Simulation summary

crystal; case; method; remark; reaction energy (from the separated reactants to the separated products) [eV]
amorphous HfO2 surface with 6.7 F atoms per nm²; "reaction [C6H6N]H* + Ru(EtCp)2 → [C6H6N]Ru(EtCp)* + EtCpH (Ru(EtCp)2 = bis(ethylcyclopentadienyl)ruthenium) at a full inhibitor layer of aniline (bound by aniline → aniline*; 3.3 per nm²), A = 1.19 nm² per cell"; optB88-vdW//r2SCAN+rVV10; "not checked against measurements; one patch of a glass that a learned potential made; the slab has a lower form"; 2.60